First-principles data

Crystal & Symmetry & Method & b-axis electron effective mass [m_0] & Effective electron mass in the c direction [m_0] \\
\hline
Hf(O2)(SO4) & Pnma & r2SCAN meta-GGA & 0.57 & 4.7 \\